1. Cu3Al in Pmmn, free-standing 1.47 nm thick (100) film, with the a axis shorter than b, 7 atomic layers: PBEsol on rescaled r²SCAN geometries (remark: not checked against measurements) energy per atom relative to the bulk crystal at 0 K 0.158 eV atom⁻¹, excess energy per unit nominal surface area at 0 K 1.55 J/m^2
2. tantalum carbide in #225, free-standing (100) slab, 0.89 nm thick,, number of atomic layers N = 4: PBEsol on rescaled r²SCAN geometries (remark: not checked against measurements) energy per atom relative to the bulk crystal at 0 K 0.282 eV atom⁻¹, excess energy per unit nominal surface area at 0 K 1.83 J/m^2
3. diplatinum silicide in #139, free-standing (112) slab, 1.43 nm thick,, number of atomic layers N = 7: DFT (r2SCAN) (remark: not checked against measurements) energy per atom relative to the bulk crystal at 0 K 0.206 eV atom⁻¹, excess energy per unit nominal surface area at 0 K 1.52 J/m^2
4. niobium arsenide in #109, free-standing (001) slab, 2.95 nm thick,, 20-atomic-layer slab, asymmetrically terminated, topmost layer Nb: RPBE on rescaled r²SCAN geometries (remark: not checked against measurements) energy per atom relative to the bulk crystal at 0 K 0.131 eV atom⁻¹, excess energy per unit nominal surface area at 0 K 1.71 J/m^2
5. ScAl2 in #227, free-standing (111) slab, 1.09 nm thick,, 9 atomic layers thick, Al surface and Sc subsurface layers on each side, 1.64 Å apart before relaxation: RPBE on rescaled r²SCAN geometries (remark: not checked against measurements) energy per atom relative to the bulk crystal at 0 K (excess atoms referenced to Al metal) 0.171 eV atom⁻¹, excess energy normalised by nominal surface area (T = 0 K, extra atoms referred to aluminum metal) 0.81 J/m^2
6. IrAl3 in #194, freestanding 0.85-nm-diameter nanowire oriented along the [2-1-10] direction, wire stoichiometry Al12Ir4, 16 atoms in the 1D unit cell: PBEsol on rescaled r²SCAN geometries (remark: not checked against measurements; partly reconstructed from the ideal cut) energy per atom relative to the bulk crystal at 0 K 0.740 eV atom⁻¹, excess energy per unit nominal surface area at 0 K 1.66 J/m^2
7. tantalum nitride in #187, freestanding 1.34-nm-diameter nanowire oriented along the [0001] direction, wire stoichiometry Ta19N19, 38 atoms in the 1D unit cell: DFT (r2SCAN) (remark: not checked against measurements; magnetic here, unlike the bulk, perhaps spuriously) energy per atom relative to the bulk crystal at 0 K 0.644 eV atom⁻¹, excess energy per unit nominal surface area at 0 K 3.22 J/m^2
8. hafnium nitride in #225, free-standing (111) slab, 1.69 nm thick,, 13 atomic layers, symmetric Hf termination: RPBE on rescaled r²SCAN geometries (remark: not checked against measurements) energy per atom relative to the bulk crystal at 0 K (excess atoms referenced to Hf metal) 0.154 eV atom⁻¹, excess energy normalised by nominal surface area (T = 0 K, extra atoms referred to hafnium metal) 1.78 J/m^2
9. triniobium aluminide in #223, freestanding 1.02-nm-diameter nanowire oriented along the [100] direction, wire stoichiometry Al6Nb18, 24 atoms in the 1D unit cell: PBEsol on rescaled r²SCAN geometries (remark: not checked against measurements) energy per atom relative to the bulk crystal at 0 K 1.088 eV atom⁻¹, excess energy per unit nominal surface area at 0 K 2.56 J/m^2
10. zirconium trialuminide in #139, free-standing (110) slab, 0.42 nm thick,, D023, 3 atomic planes, Al termination on top and bottom: RPBE on rescaled r²SCAN geometries (remark: not checked against measurements; partly reconstructed from the ideal cut) energy per atom relative to the bulk crystal at 0 K (excess atoms referenced to Al metal) 0.601 eV atom⁻¹, excess energy normalised by nominal surface area (T = 0 K, extra atoms referred to aluminum metal) 1.16 J/m^2
11. Ti in P63/mmc, free-standing 0.44 nm diameter [0001] nanowire, 4 atoms per repeat: PBEsol on rescaled r²SCAN geometries (remark: not checked against measurements) energy per atom relative to the bulk crystal at 0 K 2.366 eV atom⁻¹, excess energy per unit nominal surface area at 0 K 2.44 J/m^2
12. W2N in I41/amd, free-standing 0.21 nm thick (100) film, 1 atomic layer: DFT (r2SCAN) (remark: not checked against measurements; magnetic here, unlike the bulk, perhaps spuriously) energy per atom relative to the bulk crystal at 0 K 1.827 eV atom⁻¹, excess energy per unit nominal surface area at 0 K 2.60 J/m^2
13. nickel in #225, free-standing (100) slab, 1.73 nm thick,, number of atomic layers N = 10: DFT (PBEsol) (remark: not checked against measurements) energy per atom relative to the bulk crystal at 0 K 0.196 eV atom⁻¹, excess energy per unit nominal surface area at 0 K 2.62 J/m^2
14. purple plague in #225, free-standing (111) slab, 3.12 nm thick,, 27 atomic layers thick, Al surface and Au subsurface layers on each side, 0.87 Å apart before relaxation: PBEsol on rescaled r²SCAN geometries (remark: not checked against measurements) energy per atom relative to the bulk crystal at 0 K 0.089 eV atom⁻¹, excess energy per unit nominal surface area at 0 K 1.23 J/m^2
15. trimolybdenum silicide in #223, free-standing (111) slab, 0.74 nm thick,, 11 atomic layers, symmetric Si termination: PBEsol on rescaled r²SCAN geometries (remark: not checked against measurements) E − E_bulk per atom (0 K, μ of excess atoms set to that of diamond-cubic Si) 0.690 eV atom⁻¹, excess energy per unit nominal surface area at 0 K with diamond-structure silicon as the reference for surplus atoms 2.84 J/m^2
16. ditantalum silicide in #140, freestanding 0.45-nm-diameter nanowire oriented along the [100] direction, wire stoichiometry Ta4Si2, 6 atoms in the 1D unit cell: DFT (r2SCAN) (remark: not checked against measurements) energy per atom relative to the bulk crystal at 0 K 2.550 eV atom⁻¹, excess energy per unit nominal surface area at 0 K 2.84 J/m^2